Calculated properties

r2SCAN gives Zn at the Σ5 (210)[001] symmetric tilt grain boundary in fcc Cu (substituting for Cu 1.1 Å from the boundary plane, one solute atom per 0.86 nm²) (remark: this method missed its lab check) an energy of the segregated solute minus that of the solute on a substitutional site in bulk Cu of -0.09 eV.